HSE12 run on monoclinic Fe2Pd8Ag [C2/m], (100) surface plane, slab thickness = 6.6 Å (remark: doubtful: it includes the strain energy of another functional's geometry) finished: E_surf = 1.7 J/m2
r²SCAN run on orthorhombic NbCoAl [Pnma], (010) surface plane, slab thickness = 5.8 Å finished: E_surf = 2.3 J/m2
HSE06 run on Sr2YSbO6 [R-3], (11-20) surface, 11.7 Å film finished: E_surf = 1.2 J/m2
PBEsol run on cubic ZnPo (zinc polonide) [F-43m], (110) surface plane, slab thickness = 11.1 Å finished: E_surf = 0.3 J/m2
HSE06 run on orthorhombic Sc3SiSe2 [Immm], (100) surface plane, slab thickness = 7.6 Å (remark: doubtful: it includes the strain energy of another functional's geometry) finished: E_surf = 1.2 J/m2
r2SCAN+SOC run on orthorhombic NbW2 [Cmmm], (100) surface plane, slab thickness = 9.5 Å (remark: doubtful: it includes the strain energy of another functional's geometry) finished: E_surf = 3.8 J/m2
PBEsol run on orthorhombic In3Al2P4As [Imm2], (010) surface plane, slab thickness = 4.1 Å finished: E_surf = 0.6 J/m2
r2SCAN+SOC run on BaZnAlSi2 [I-4m2], (100) surface, 6.7 Å film finished: E_surf = 0.7 J/m2
HSE12 run on tetragonal Ag3Cu2 [P4/nmm], (101) surface plane, slab thickness = 11.2 Å (remark: doubtful: it includes the strain energy of another functional's geometry) finished: E_surf = 1.0 J/m2
r²SCAN run on trigonal Sn3As2S6 [P-3], (10-11) surface plane, slab thickness = 13.2 Å finished: E_surf = 0.0 J/m2
r²SCAN run on RhNiCu2 [R-3m], (11-20) surface, 5.1 Å film finished: E_surf = 2.1 J/m2
SevenNet-0 (machine-learned potential) run on tetragonal Zr4AgZn [P4/mmm], (101) surface plane, slab thickness = 9.4 Å finished: E_surf = 1.6 J/m2